First-principles data

When Os6Sc8SrBaSb2 (space group No. 99) is calculated with DFT (r2SCAN), the net spin moment is 0.00 μB per atom. When Ti4ScC5 (space group No. 87) is calculated with DFT (r2SCAN), the net spin moment is 0.00 μB per atom. We ran r²SCAN+D4 on TiO(SeO3) (space group Pnma) and found that its net spin moment is 0.00 μB per atom. When Li2KSbTe4 (space group No. 121) is calculated with r²SCAN+rVV10, the net spin moment is 0.00 μB per atom. When ZrSrBa2H2O4 (space group No. 14) is calculated with DFT (r2SCAN), the net spin moment is 0.00 μB per atom. When Al9Ir9Ba2 (space group No. 38) is calculated with r²SCAN+rVV10, the net spin moment is 0.00 μB per atom. When SrTiSiO5 (space group P21/c) is calculated with hybrid DFT (HSE06), the net spin moment is 0.00 μB per atom. We ran DFT (r2SCAN) on Na3Sb3O6(AsO4)2 (space group P21/c) and found that its net spin moment is 0.00 μB per atom. We ran DFT (r2SCAN) on MoNd2Te4O14 (space group No. 2) (remark: 4f moments left out) and found that its net spin moment is 0.00 μB per atom. When Au11PtTa3Ti17C16 (space group No. 156) is calculated with DFT (r2SCAN), the net spin moment is 0.00 μB per atom. When TiS3 (titanium trisulphide) (space group No. 11) is calculated with r²SCAN+rVV10, the net spin moment is 0.00 μB per atom. When beta-Ta (space group P42/mnm) is calculated with DFT (PBEsol), the net spin moment is 0.00 μB per atom. We ran hybrid DFT (HSE06) on Zn4SeS3 (space group No. 160) and found that its net spin moment is 0.00 μB per atom. We ran DFT (PBEsol) on Sr2ZnO3 (space group Immm) and found that its net spin moment is 0.00 μB per atom. We ran DFT (r2SCAN) on Ir2Nb9N8 (space group R3m) and found that its net spin moment is 0.00 μB per atom. When AlRh4VMg2 (space group No. 227) is calculated with DFT (PBEsol), the net spin moment is 0.00 μB per atom. When BeFeSi (space group No. 107) is calculated with DFT (r2SCAN), the net spin moment is 0.00 μB per atom. When Ta4Sr3O13 (space group No. 4) is calculated with r²SCAN+rVV10, the net spin moment is 0.00 μB per atom. When Cu2PoO4 (space group No. 88) is calculated with r²SCAN+U+rVV10, the net spin moment is 0.00 μB per atom. When AlNi16Sm6Si6 (space group No. 225) is calculated with DFT (r2SCAN) (remark: 4f moments left out; the magnetic order is undecided), the net spin moment is 0.11 μB per atom. When In3AlP4 (space group P-43m) is calculated with DFT (r2SCAN), the net spin moment is 0.00 μB per atom. We ran hybrid DFT (HSE06) on PbO (space group R-3) and found that its net spin moment is 0.00 μB per atom. We ran r²SCAN+D4 on Al2Te3 (aluminium telluride) (space group No. 12) and found that its net spin moment is 0.00 μB per atom. When Al5Ga4Co10Mn (space group No. 87) is calculated with DFT (r2SCAN) (remark: the magnetic order is undecided), the net spin moment is 0.29 μB per atom.